First-principles data

formula & system & functional & remark & result \\
\hline
amorphous HfO$_{2}$ surface with an OH density of 6.7 nm⁻² & methoxo(methyl)bis(methylcyclopentadienyl)hafnium adsorbed on a full inhibitor layer of acetylacetone (enol) (bound by Hacac + OH* → C5H7O2* + H2O; 3.3 per nm²), surface cell area 1.19 nm² & r2SCAN+rVV10 & one patch of a glass that a learned potential made & closest C···H contact, C of the molecule to H of an inhibitor 2.63 Å; Hf height of the precursor above the pristine layer's top heavy atom 2.9 Å; sum of the Bader net atomic charges over the adsorbed molecule 0.00 e \\
bare TiN(100) & tricarbonyl(trimethylenemethane)ruthenium adsorbed on a full inhibitor layer of butanal (bound by butanal → C4H7O* + ½ H2; 5.6 per nm²), less one molecule per cell,, 1.78 nm² cell & r2SCAN+rVV10 & - & closest C···H contact, C of the molecule to H of an inhibitor 2.63 Å; Ru height of the precursor above the pristine layer's top heavy atom 0.6 Å; sum of the Bader net atomic charges over the adsorbed molecule -0.02 e \\
clean (110) surface of tungsten & tricarbonyl(trimethylenemethane)ruthenium adsorbed on a full inhibitor layer of acetic acid (bound by AcOH → C2H3O2* + ½ H2; 7.4 per nm²), surface cell area 1.48 nm² & r2SCAN+rVV10 & - & closest C···H contact, C of the molecule to H of an inhibitor 2.84 Å; Ru height of the precursor above the pristine layer's top heavy atom 4.0 Å; sum of the Bader net atomic charges over the adsorbed molecule -0.01 e \\
clean (0001) surface of ruthenium & (2,4-dimethylpentadienyl)(ethylcyclopentadienyl)ruthenium adsorbed on a full inhibitor layer of butanal (bound by butanal → C4H7O* + ½ H2; 3.8 per nm²), less one molecule per cell,, surface cell area 1.57 nm² & r2SCAN+rVV10 & - & closest C···H contact, C of the molecule to H of an inhibitor 2.55 Å; Ru height of the precursor above the pristine layer's top heavy atom 1.5 Å; sum of the Bader net atomic charges over the adsorbed molecule 0.03 e \\